Relaxed structures from a DFT study of Se at the coincidence interface of Cu(111) with bcc Ta(110)

They can include metastable forms and reference structures, such as a clean host or a free molecule. Learned potentials proposed many of the starting structures, and made any amorphous part.

A periodic cell (Cu97SeTa40), relaxed in r2SCAN with the first 24 atoms held:
138
Lattice="7.5846 4.379 0 -2.5282 8.7579 0 0.9129 1.7468 23.9855" pbc="T T T"
Ta 0.338 3.872 20.048
Ta 3.619 4.77 20.002
Ta 6.896 5.652 20.015
Ta 4.634 7.392 20.05
Ta -0.975 8.268 20.037
Ta 0.043 10.903 19.997
Ta 3.338 11.817 20.033
Ta 1.357 6.507 20.109
Ta 2.33 9.189 20.098
Ta 5.619 10.016 20.083
Cu 1.108 2.26 22.237
Cu 2.27 4.449 22.222
Cu 5.094 4.63 22.236
Cu 1.385 11.192 22.22
Cu 3.554 6.615 22.31
Cu 6.22 6.824 22.319
Cu 0.084 9.008 22.298
Cu 5.026 13.202 22.303
Cu 4.904 8.844 22.408
Cu 3.815 10.988 22.425
Cu 6.289 11.154 22.401
Cu 7.389 9.021 22.455
Cu 1.112 6.769 22.619
Cu 2.482 8.844 22.604
Cu 2.822 2.092 0.331
Cu 0.264 2.047 0.406
Cu 4.078 4.249 0.395
Cu 6.603 4.24 0.384
Cu -0.959 8.674 0.367
Cu 2.819 10.814 0.411
Cu 5.364 10.84 0.449
Cu 1.536 4.212 0.495
Cu 2.817 6.382 0.549
Cu 5.324 6.422 0.498
Cu 4.087 8.601 0.509
Cu 1.544 8.65 0.503
Cu -1.018 4.245 0.588
Cu 0.258 6.464 0.601
Cu 1.58 1.347 2.453
Cu 0.291 3.506 2.545
Cu 2.843 3.521 2.487
Cu 5.369 3.522 2.468
Cu 4.09 5.689 2.544
Cu 6.631 5.703 2.49
Cu 1.559 10.103 2.5
Cu 4.076 10.082 2.516
Cu 5.364 12.29 2.475
Cu -1.005 5.706 2.601
Cu 1.539 5.69 2.58
Cu 0.273 7.919 2.567
Cu 2.798 7.881 2.558
Cu 5.322 7.876 2.585
Cu 0.33 0.603 4.532
Cu 1.593 2.8 4.545
Cu 4.113 2.793 4.545
Cu 5.373 4.979 4.548
Cu 4.103 11.531 4.542
Cu 0.277 4.97 4.625
Cu 2.825 4.98 4.588
Cu -0.985 7.161 4.63
Cu 1.532 7.154 4.632
Cu 4.057 7.157 4.618
Cu 6.618 7.164 4.583
Cu 2.813 9.337 4.592
Cu 5.319 9.339 4.64
Cu 0.304 9.366 4.587
Cu 0.366 2.088 6.549
Cu 6.653 4.201 6.537
Cu 2.86 2.059 6.623
Cu 1.565 4.264 6.638
Cu 4.096 4.25 6.592
Cu 5.327 6.461 6.598
Cu 2.844 10.778 6.608
Cu 0.291 6.425 6.717
Cu 2.805 6.431 6.7
Cu -0.934 8.604 6.664
Cu 1.568 8.6 6.684
Cu 4.068 8.601 6.733
Cu 6.605 8.645 6.679
Cu 5.342 10.792 6.71
Cu 2.837 3.568 8.647
Se 6.683 5.703 8.572
Cu 2.833 12.189 8.584
Cu 0.355 3.588 8.716
Cu 4.064 5.74 8.717
Cu 1.581 10.04 8.689
Cu -0.908 10.114 8.693
Cu -0.939 5.714 8.812
Cu 1.578 5.716 8.818
Cu 0.313 7.891 8.789
Cu 5.363 7.965 8.812
Cu 4.071 10.043 8.832
Cu 5.37 12.2 8.772
Cu 2.831 7.864 8.88
Cu 5.459 4.888 10.605
Cu 1.562 11.597 10.579
Cu 1.687 2.872 10.815
Cu 6.769 7.067 10.804
Cu 0.228 9.466 10.764
Cu 0.354 4.884 10.897
Cu 3.034 5.09 10.907
Cu -0.98 7.247 10.891
Cu 3.963 11.422 10.92
Cu 5.363 13.669 10.874
Cu 1.476 7.07 10.982
Cu 4.295 7.264 11
Cu 2.648 9.263 10.994
Cu 5.469 9.433 10.959
Ta 0.957 1.73 13.126
Ta 5.215 5.246 13.09
Ta 1.724 11.312 13.092
Ta 1.939 4.352 13.163
Ta -0.321 6.09 13.19
Ta 2.945 6.968 13.215
Ta 6.238 7.875 13.165
Ta 0.709 8.684 13.168
Ta 4.003 9.59 13.205
Ta 5.011 12.224 13.164
Ta 0.318 3.905 15.447
Ta 3.608 4.77 15.418
Ta 6.888 5.663 15.403
Ta -0.951 8.277 15.448
Ta 0.073 10.899 15.405
Ta 3.349 11.788 15.422
Ta 1.327 6.528 15.489
Ta 4.607 7.402 15.474
Ta 2.342 9.158 15.478
Ta 5.62 10.032 15.482
Ta 0.955 1.71 17.722
Ta 1.964 4.341 17.74
Ta 5.245 5.215 17.721
Ta 1.703 11.343 17.724
Ta -0.315 6.081 17.804
Ta 2.966 6.974 17.793
Ta 6.257 7.836 17.768
Ta 0.696 8.712 17.778
Ta 3.979 9.601 17.799
Ta 4.994 12.223 17.751

A slab (Cu98SeTa40), relaxed in r2SCAN with the first 24 atoms held:
139
Lattice="7.5846 4.379 0 -2.5282 8.7579 0 0 0 34.55" pbc="T T F"
Ta 2.571 2.145 13.294
Ta 0.338 3.872 13.345
Ta 3.619 4.77 13.299
Ta 6.896 5.652 13.312
Ta 4.634 7.392 13.348
Ta -0.975 8.268 13.334
Ta 3.338 11.817 13.331
Ta 1.357 6.507 13.406
Ta 2.33 9.189 13.396
Ta 5.619 10.016 13.38
Cu 1.108 2.26 15.534
Cu 3.913 2.434 15.518
Cu 2.27 4.449 15.52
Cu 5.094 4.63 15.534
Cu 7.554 4.444 15.601
Cu 3.554 6.615 15.607
Cu 6.22 6.824 15.617
Cu 0.084 9.008 15.596
Cu -1.296 6.775 15.698
Cu 4.904 8.844 15.705
Cu 3.815 10.988 15.722
Cu -0.196 4.642 15.753
Cu 1.112 6.769 15.916
Cu 2.482 8.844 15.901
Se 6.89 5.648 4.625
Ta 1.05 1.741 6.447
Ta 5.147 5.176 6.449
Ta 6.253 7.828 6.446
Ta 5.002 12.226 6.446
Ta 4.214 2.538 6.521
Ta 1.982 4.378 6.522
Ta -0.346 6.077 6.481
Ta 2.965 6.987 6.528
Ta 0.702 8.687 6.526
Ta 4.016 9.597 6.482
Ta 2.605 2.142 8.743
Ta 0.309 3.903 8.707
Ta 3.59 4.775 8.744
Ta 6.891 5.649 8.676
Ta 1.314 6.524 8.742
Ta 4.619 7.408 8.72
Ta -0.951 8.266 8.718
Ta 2.355 9.15 8.74
Ta 5.627 10.026 8.723
Ta 3.36 11.773 8.703
Ta 0.956 1.703 11.023
Ta 4.241 2.579 11.033
Ta 1.954 4.341 11.036
Ta 5.241 5.216 11.025
Ta 4.999 12.22 11.046
Ta -0.319 6.075 11.092
Ta 2.971 6.977 11.074
Ta 6.255 7.833 11.056
Ta 0.698 8.7 11.072
Ta 3.99 9.599 11.085
Cu 3.726 3.844 17.624
Cu -0.077 1.615 17.683
Cu 2.477 1.67 17.66
Cu 1.169 3.799 17.704
Cu 6.256 3.813 17.702
Cu 4.982 6.001 17.691
Cu -1.31 8.219 17.736
Cu 2.443 5.965 17.789
Cu 3.728 8.139 17.84
Cu 6.231 8.173 17.793
Cu 2.457 10.407 17.786
Cu 5.001 10.359 17.796
Cu -0.106 5.995 17.875
Cu 1.171 8.217 17.881
Cu 1.206 0.915 19.778
Cu -0.061 3.08 19.808
Cu 2.473 3.103 19.762
Cu 4.987 3.108 19.794
Cu 3.735 5.273 19.797
Cu 6.261 5.281 19.782
Cu 1.183 9.68 19.843
Cu 3.709 9.65 19.847
Cu 4.983 11.851 19.805
Cu -1.354 5.256 19.876
Cu 1.191 5.26 19.85
Cu 2.446 7.449 19.873
Cu 4.988 7.444 19.851
Cu -0.093 7.467 19.876
Cu 1.206 2.369 21.861
Cu 3.724 2.378 21.875
Cu -0.074 4.544 21.906
Cu 2.465 4.552 21.878
Cu 4.995 4.56 21.868
Cu 7.521 4.559 21.862
Cu -1.352 6.739 21.907
Cu 1.181 6.734 21.917
Cu 3.719 6.733 21.902
Cu 6.257 6.739 21.886
Cu -0.078 8.939 21.895
Cu 2.446 8.931 21.906
Cu 4.971 8.922 21.912
Cu 3.717 11.126 21.881
Cu -0.063 1.631 23.94
Cu 2.46 1.635 23.946
Cu 1.197 3.817 23.949
Cu 3.727 3.823 23.945
Cu 6.253 3.822 23.94
Cu -0.08 6.004 23.968
Cu 2.454 6.003 23.961
Cu 4.988 6.006 23.953
Cu -1.339 8.199 23.954
Cu 1.185 8.196 23.965
Cu 3.712 8.192 23.966
Cu 6.245 8.193 23.962
Cu 2.454 10.39 23.953
Cu 4.976 10.385 23.962
Cu 1.193 0.904 26.007
Cu -0.072 3.091 26.009
Cu 2.458 3.094 26.008
Cu 4.986 3.094 26.007
Cu -1.343 5.279 26.021
Cu 1.188 5.279 26.017
Cu 3.72 5.282 26.013
Cu 6.251 5.282 26.005
Cu -0.078 7.47 26.02
Cu 2.45 7.468 26.02
Cu 4.98 7.469 26.018
Cu 1.189 9.662 26.014
Cu 3.714 9.659 26.017
Cu 4.981 11.85 26.012
Cu 1.191 2.366 28.049
Cu 4.984 4.556 28.049
Cu 7.511 4.556 28.05
Cu 3.719 2.367 28.051
Cu -0.076 4.553 28.057
Cu 2.454 4.554 28.053
Cu -1.341 6.744 28.06
Cu 1.187 6.743 28.061
Cu 3.716 6.743 28.059
Cu 6.246 6.744 28.052
Cu -0.075 8.934 28.056
Cu 2.451 8.933 28.06
Cu 4.979 8.933 28.06
Cu 3.717 11.124 28.054

A slab (Cu98SeTa40), relaxed in r2SCAN with the first 24 atoms held:
139
Lattice="7.5846 4.379 0 -2.5282 8.7579 0 0 0 34.55" pbc="T T F"
Ta 2.571 2.145 13.294
Ta 0.338 3.872 13.345
Ta 3.619 4.77 13.299
Ta 6.896 5.652 13.312
Ta 4.634 7.392 13.348
Ta -0.975 8.268 13.334
Ta 3.338 11.817 13.331
Ta 1.357 6.507 13.406
Ta 2.33 9.189 13.396
Ta 5.619 10.016 13.38
Cu 1.108 2.26 15.534
Cu 3.913 2.434 15.518
Cu 2.27 4.449 15.52
Cu 5.094 4.63 15.534
Cu 7.554 4.444 15.601
Cu 3.554 6.615 15.607
Cu 6.22 6.824 15.617
Cu 0.084 9.008 15.596
Cu -1.296 6.775 15.698
Cu 4.904 8.844 15.705
Cu 3.815 10.988 15.722
Cu -0.196 4.642 15.753
Cu 1.112 6.769 15.916
Cu 2.482 8.844 15.901
Ta 0.951 1.711 6.494
Ta 4.236 2.575 6.497
Ta 1.959 4.341 6.499
Ta 5.245 5.205 6.495
Ta -0.32 6.085 6.51
Ta 2.972 6.966 6.509
Ta 6.254 7.837 6.503
Ta 0.694 8.709 6.507
Ta 3.988 9.588 6.511
Ta 5 12.216 6.502
Ta 2.593 2.144 8.711
Ta 0.313 3.9 8.725
Ta 3.602 4.774 8.713
Ta 6.89 5.649 8.712
Ta 1.326 6.525 8.744
Ta 4.612 7.402 8.734
Ta -0.944 8.272 8.732
Ta 2.341 9.149 8.743
Ta 5.626 10.026 8.745
Ta 3.355 11.776 8.722
Ta 0.956 1.706 11.03
Ta 4.232 2.578 11.037
Ta 1.963 4.342 11.04
Ta 5.241 5.212 11.034
Ta -0.312 6.077 11.095
Ta 2.966 6.973 11.076
Ta 6.252 7.835 11.065
Ta 0.701 8.704 11.076
Ta 3.981 9.597 11.086
Ta 5.002 12.216 11.055
Cu 3.726 3.845 17.625
Cu -0.075 1.616 17.685
Cu 2.477 1.671 17.657
Cu 1.169 3.8 17.705
Cu 6.257 3.813 17.701
Cu 4.983 6.001 17.687
Cu -1.31 8.219 17.737
Cu 2.443 5.966 17.791
Cu 3.729 8.141 17.84
Cu 6.232 8.174 17.796
Cu 2.458 10.407 17.788
Cu 5.001 10.359 17.796
Cu -0.106 5.996 17.875
Cu 1.172 8.217 17.881
Cu 1.208 0.915 19.779
Cu -0.06 3.081 19.809
Cu 2.473 3.103 19.761
Cu 4.987 3.109 19.794
Cu 3.735 5.276 19.798
Cu 6.262 5.282 19.779
Cu 1.182 9.68 19.844
Cu 3.71 9.651 19.848
Cu 4.983 11.852 19.807
Cu -1.353 5.26 19.878
Cu 1.19 5.261 19.853
Cu 4.989 7.444 19.851
Cu -0.091 7.469 19.877
Cu 2.447 7.451 19.873
Cu 1.205 2.368 21.863
Cu 3.724 2.378 21.874
Cu -0.076 4.542 21.908
Cu 2.465 4.552 21.876
Cu 4.996 4.562 21.866
Cu 7.521 4.561 21.861
Cu -1.349 6.741 21.913
Cu 1.182 6.736 21.918
Cu 3.719 6.737 21.906
Cu 6.259 6.739 21.885
Cu -0.078 8.936 21.901
Cu 2.447 8.932 21.906
Cu 4.975 8.922 21.914
Cu 3.718 11.126 21.881
Cu -0.067 1.631 23.947
Cu 2.461 1.637 23.944
Cu 1.199 3.817 23.945
Cu 3.727 3.824 23.941
Cu 6.251 3.826 23.937
Cu -0.076 6.002 23.969
Cu 2.455 6.004 23.958
Cu 4.987 6.008 23.951
Cu -1.343 8.205 23.961
Cu 1.189 8.201 23.973
Cu 3.711 8.197 23.973
Cu 6.246 8.19 23.971
Cu 2.453 10.394 23.952
Cu 4.973 10.389 23.961
Cu 1.202 0.918 26.007
Cu -0.058 3.098 26.009
Cu 2.471 3.101 26.017
Cu 4.979 3.101 26.017
Cu -1.351 5.282 26.009
Cu 1.199 5.273 26.029
Cu 3.721 5.273 26.023
Cu 6.239 5.281 26.021
Cu -0.085 7.467 26.005
Cu 2.451 7.454 26.021
Cu 4.977 7.463 26.022
Cu 1.19 9.675 26.029
Cu 3.706 9.667 26.021
Cu 4.969 11.857 26.014
Cu -0.044 0.186 28.041
Cu -0.109 4.569 28.045
Cu 1.162 6.76 28.049
Cu 6.265 6.771 28.044
Cu -0.083 8.91 28.046
Cu 3.724 2.285 28.107
Cu 1.184 2.366 28.053
Cu 2.381 4.597 28.104
Cu 5.056 4.596 28.101
Cu -1.351 6.744 28.055
Cu 3.719 6.755 28.064
Cu 2.459 8.904 28.052
Cu 4.973 8.934 28.06
Cu 3.731 11.115 28.058
Se 3.716 3.836 29.864

A slab (Cu97SeTa40), relaxed in r2SCAN with the first 24 atoms held:
138
Lattice="7.5846 4.379 0 -2.5282 8.7579 0 0 0 34.55" pbc="T T F"
Ta 2.571 2.145 13.294
Ta 0.338 3.872 13.345
Ta 3.619 4.77 13.299
Ta 6.896 5.652 13.312
Ta 4.634 7.392 13.348
Ta -0.975 8.268 13.334
Ta 3.338 11.817 13.331
Ta 1.357 6.507 13.406
Ta 2.33 9.189 13.396
Ta 5.619 10.016 13.38
Cu 1.108 2.26 15.534
Cu 3.913 2.434 15.518
Cu 2.27 4.449 15.52
Cu 5.094 4.63 15.534
Cu 7.554 4.444 15.601
Cu 3.554 6.615 15.607
Cu 6.22 6.824 15.617
Cu 0.084 9.008 15.596
Cu -1.296 6.775 15.698
Cu 4.904 8.844 15.705
Cu 3.815 10.988 15.722
Cu -0.196 4.642 15.753
Cu 1.112 6.769 15.916
Cu 2.482 8.844 15.901
Se 2.341 9.156 4.638
Ta 4.232 2.574 6.441
Ta 0.944 1.733 6.514
Ta 1.987 4.35 6.47
Ta 5.217 5.2 6.467
Ta -0.34 6.048 6.534
Ta 2.975 6.974 6.452
Ta 6.262 7.816 6.522
Ta 0.597 8.677 6.462
Ta 4.085 9.621 6.465
Ta 5.021 12.254 6.526
Ta 2.601 2.152 8.699
Ta 0.325 3.901 8.725
Ta 3.602 4.774 8.693
Ta 6.878 5.648 8.71
Ta 1.331 6.523 8.727
Ta 4.605 7.395 8.722
Ta 2.342 9.15 8.708
Ta 3.349 11.779 8.703
Ta -0.955 8.274 8.762
Ta 5.636 10.025 8.774
Ta 0.96 1.711 11.027
Ta 4.235 2.575 11.03
Ta 1.971 4.343 11.039
Ta 5.232 5.211 11.032
Ta -0.303 6.077 11.09
Ta 2.963 6.977 11.069
Ta 6.248 7.831 11.061
Ta 0.701 8.708 11.067
Ta 3.982 9.594 11.079
Ta 4.992 12.216 11.05
Cu 3.726 3.844 17.625
Cu -0.077 1.615 17.683
Cu 2.477 1.67 17.659
Cu 1.17 3.798 17.704
Cu 6.255 3.814 17.702
Cu 4.982 6.002 17.689
Cu -1.311 8.219 17.736
Cu 2.444 5.966 17.79
Cu 3.728 8.141 17.841
Cu 6.231 8.174 17.792
Cu 2.457 10.407 17.787
Cu 5 10.359 17.796
Cu -0.106 5.995 17.876
Cu 1.171 8.217 17.882
Cu 1.206 0.914 19.777
Cu -0.06 3.08 19.806
Cu 2.474 3.103 19.762
Cu 4.988 3.108 19.797
Cu 1.193 5.26 19.85
Cu 3.737 5.275 19.796
Cu 6.261 5.281 19.782
Cu 1.181 9.681 19.845
Cu 3.708 9.652 19.85
Cu 4.983 11.851 19.807
Cu -1.355 5.257 19.877
Cu 4.989 7.446 19.85
Cu -0.093 7.467 19.878
Cu 2.447 7.451 19.874
Cu 1.207 2.368 21.859
Cu 3.726 2.376 21.879
Cu -0.072 4.543 21.901
Cu 2.47 4.551 21.875
Cu 4.997 4.56 21.872
Cu 7.519 4.557 21.863
Cu -1.353 6.736 21.91
Cu 1.183 6.733 21.916
Cu 3.721 6.736 21.901
Cu 6.259 6.74 21.881
Cu -0.08 8.937 21.896
Cu 2.445 8.932 21.909
Cu 4.972 8.924 21.914
Cu 3.717 11.126 21.89
Cu -0.065 1.63 23.934
Cu 2.459 1.631 23.945
Cu 1.202 3.817 23.941
Cu 3.733 3.82 23.945
Cu 6.253 3.82 23.952
Cu -0.081 6.001 23.963
Cu 2.459 6.005 23.955
Cu 4.992 6.01 23.95
Cu -1.346 8.194 23.954
Cu 1.182 8.196 23.964
Cu 3.711 8.2 23.967
Cu 6.247 8.196 23.958
Cu 2.456 10.391 23.964
Cu 4.972 10.386 23.976
Cu 1.194 0.9 25.995
Cu -0.067 3.093 25.997
Cu 2.462 3.094 25.997
Cu 5.005 3.086 26.042
Cu -1.351 5.284 26.02
Cu 1.19 5.282 26.006
Cu 3.72 5.279 26.001
Cu 6.252 5.277 26.003
Cu -0.082 7.472 26.008
Cu 2.453 7.47 26.011
Cu 4.979 7.473 26.005
Cu 1.199 9.666 26.013
Cu 3.714 9.684 26.057
Cu 4.96 11.84 26.05
Cu 1.19 2.375 28.046
Cu 3.698 2.364 28.019
Cu -0.074 4.553 28.049
Cu 2.458 4.553 28.045
Cu 4.973 4.579 28.017
Cu 7.525 4.58 28.018
Cu -1.316 6.744 28.028
Cu 6.251 6.741 28.049
Cu 2.436 8.912 28.031
Cu 4.994 8.911 28.03
Cu 1.192 6.735 28.06
Cu 3.713 6.749 28.056
Cu -0.076 8.933 28.052

A slab (Cu98SeTa40), relaxed in r2SCAN with the first 24 atoms held:
139
Lattice="7.5846 4.379 0 -2.5282 8.7579 0 0 0 34.55" pbc="T T F"
Ta 2.571 2.145 13.294
Ta 0.338 3.872 13.345
Ta 3.619 4.77 13.299
Ta 6.896 5.652 13.312
Ta 4.634 7.392 13.348
Ta -0.975 8.268 13.334
Ta 3.338 11.817 13.331
Ta 1.357 6.507 13.406
Ta 2.33 9.189 13.396
Ta 5.619 10.016 13.38
Cu 1.108 2.26 15.534
Cu 3.913 2.434 15.518
Cu 2.27 4.449 15.52
Cu 5.094 4.63 15.534
Cu 7.554 4.444 15.601
Cu 3.554 6.615 15.607
Cu 6.22 6.824 15.617
Cu 0.084 9.008 15.596
Cu -1.296 6.775 15.698
Cu 4.904 8.844 15.705
Cu 3.815 10.988 15.722
Cu -0.196 4.642 15.753
Cu 1.112 6.769 15.916
Cu 2.482 8.844 15.901
Ta 0.951 1.711 6.493
Ta 4.236 2.575 6.497
Ta 1.959 4.341 6.498
Ta 5.246 5.205 6.494
Ta -0.32 6.085 6.509
Ta 2.972 6.965 6.508
Ta 6.254 7.837 6.502
Ta 0.695 8.708 6.506
Ta 3.989 9.588 6.51
Ta 5 12.216 6.501
Ta 2.593 2.144 8.711
Ta 0.312 3.9 8.725
Ta 3.602 4.773 8.712
Ta 6.89 5.649 8.711
Ta 1.326 6.525 8.743
Ta 4.612 7.401 8.733
Ta -0.944 8.272 8.731
Ta 2.342 9.149 8.742
Ta 5.627 10.026 8.745
Ta 3.356 11.775 8.721
Ta 0.956 1.706 11.03
Ta 4.231 2.578 11.037
Ta 1.962 4.342 11.039
Ta 5.24 5.212 11.033
Ta -0.311 6.076 11.094
Ta 2.966 6.972 11.076
Ta 6.252 7.835 11.064
Ta 0.702 8.704 11.075
Ta 3.981 9.597 11.086
Ta 5.003 12.216 11.054
Cu 3.726 3.844 17.622
Cu -0.076 1.615 17.683
Cu 2.477 1.67 17.658
Cu 1.169 3.799 17.706
Cu 6.256 3.814 17.702
Cu 4.983 6.001 17.692
Cu -1.31 8.218 17.739
Cu 2.444 5.965 17.79
Cu 3.729 8.139 17.839
Cu 6.232 8.173 17.794
Cu 2.457 10.407 17.789
Cu 5 10.358 17.795
Cu -0.107 5.995 17.874
Cu 1.172 8.217 17.881
Cu 1.207 0.915 19.779
Cu -0.06 3.079 19.811
Cu 2.473 3.102 19.762
Cu 4.987 3.108 19.796
Cu 3.736 5.272 19.796
Cu 6.262 5.281 19.78
Cu 3.71 9.649 19.847
Cu 1.182 9.68 19.846
Cu 4.983 11.85 19.805
Cu -1.353 5.257 19.874
Cu 1.19 5.262 19.85
Cu 4.988 7.446 19.852
Cu -0.091 7.468 19.878
Cu 2.447 7.45 19.874
Cu 1.207 2.37 21.866
Cu 3.724 2.377 21.878
Cu -0.074 4.543 21.906
Cu 2.465 4.552 21.875
Cu 4.998 4.561 21.868
Cu 7.521 4.557 21.859
Cu -1.351 6.737 21.905
Cu 1.183 6.735 21.92
Cu 3.72 6.732 21.9
Cu 6.258 6.738 21.887
Cu -0.079 8.939 21.901
Cu 2.446 8.932 21.908
Cu 4.975 8.922 21.913
Cu 3.717 11.125 21.883
Cu -0.06 1.628 23.938
Cu 3.727 3.823 23.938
Cu 6.253 3.823 23.942
Cu 2.461 1.635 23.953
Cu 1.202 3.823 23.955
Cu -0.081 6.009 23.966
Cu 2.456 6.005 23.963
Cu 4.986 6.007 23.952
Cu -1.344 8.197 23.955
Cu 1.185 8.199 23.972
Cu 3.712 8.194 23.958
Cu 6.249 8.191 23.965
Cu 2.453 10.39 23.959
Cu 4.975 10.385 23.963
Cu 1.202 0.896 26.017
Cu -0.058 3.087 26.011
Cu 2.47 3.091 26.018
Cu 4.975 3.089 26.018
Cu -1.339 5.276 26.007
Cu 1.186 5.295 26.016
Cu 3.719 5.278 26.002
Cu 6.252 5.286 25.992
Cu -0.083 7.483 26.029
Cu 2.453 7.48 26.03
Cu 4.982 7.468 26.009
Cu 3.707 9.649 26.029
Cu 1.191 9.662 26.04
Cu 4.969 11.844 26.015
Cu 7.486 4.546 28.036
Cu 2.45 4.582 28.04
Cu 4.989 4.578 28.035
Cu -1.359 6.72 28.044
Cu 3.739 6.732 28.044
Cu 6.258 6.742 28.047
Cu 5.008 8.918 28.046
Cu 1.176 2.376 28.055
Cu 3.715 2.436 28.114
Cu -0.07 4.554 28.054
Cu 1.184 6.729 28.067
Cu -0.137 8.899 28.115
Cu 2.509 8.897 28.124
Cu 3.725 11.125 28.064
Se 1.181 9.668 29.893
